Calculated properties

Formula & Functional & Remark & Reaction energy (each species adsorbed separately) [eV] \\
\hline
dissociation step *CC(C)CHCHCC → *CCHCHC(C)C + *C on the (10-15) facet of Ru & optB88-vdW//rev-vdW-DF2 & not checked against measurements & 0.34 \\